Calculated properties

We ran HSE06 on zirconium on the hafnium site (ZrHf) in Hf₄CuSi in P4/mcc, tetragonal (1 in every 16 substituted) and found that its average DOS within approximately ±0.4 eV of the Fermi level is 0.735 states/eV per atom.
We ran r2SCAN+SOC on VZrCN in R3̄m, rhombohedral and found that its average DOS within approximately ±0.4 eV of the Fermi level is 0.469 states/eV per atom.
When Pt₄SeS₅Te₂ in P1, triclinic is calculated with optB88-vdW, the average DOS within approximately ±0.4 eV of the Fermi level is 0.236 states/eV per atom.
We ran PBEsol on Ti₄Pd₄Zn in I4/mmm, tetragonal and found that its average DOS within approximately ±0.4 eV of the Fermi level is 0.932 states/eV per atom.
We ran PBEsol on Sc₃RhNi₂Si₂Ge in Pm, monoclinic and found that its average DOS within approximately ±0.4 eV of the Fermi level is 0.519 states/eV per atom and its mixing enthalpy with respect to Amm2 Sc₃RhNi₂Ge₃ and Amm2 Sc₃RhNi₂Si₃ is -11.16 meV per atom.
We ran r2SCAN on PtPdIn in C2/m, monoclinic and found that its average DOS within approximately ±0.4 eV of the Fermi level is 0.339 states/eV per atom.
When a neutral missing gold atom (VAu) (site 3 of 3) in PtAu₃ in Pmm2, orthorhombic (32-atom supercell) is calculated with HSE06, the average DOS within approximately ±0.4 eV of the Fermi level is 0.321 states/eV per atom.
When lead on the arsenic site (PbAs) (site 2 of 3) in Sr₂PtCu₃As₄ in P4̄m2, tetragonal (doped with 12.5% lead) is calculated with PBEsol, the average DOS within approximately ±0.4 eV of the Fermi level is 0.339 states/eV per atom.